potassium fluoride (KF) (Fm-3m) ((111) biaxial strain, ε = +2.4%) was studied in PBEsol+D3(BJ), where its strain energy per atom equals 3.537 meV/atom and its mean in-plane normal stress in the tension-positive convention equals 1.274 GPa.